DFT-PBEsol gives WPt (P4/mmm) (remark: doubtful: it includes the strain energy of another functional's geometry) an E_form of -0.2 eV per atom. vdW-DF-C09 gives PbSn (Cm) an E_form of 0.2 eV per atom. DFT (LDA) predicts that Au4O3S3 (100) (C2) (12.9 Å film) has a γ_surf of 1.3 J m⁻². SevenNet-l3i5 (machine-learned potential) predicts that Be6MnFeCo2Zn6 (I-42m) has a V/N of 11 Å^3/atom.